Calculated properties

formula & case & method & remark & Bader charge of Ir (ground state) [e] & Bader charge of Ir (with the core hole, counting its charge) [e] \\
\hline
bare Ir(111) & surface Ir atom (bonded to 9 Ir, and to N of the adsorbate; 0.2 Å above the adsorbate-free surface's top heavy atom) beside reacted N2O (split into N2 (on Ir) and O (on Ir)), coverage 0.98 per nm² & r²SCAN on r²SCAN+rVV10 geometries & other products may be lower & 0.16 & 0.01 \\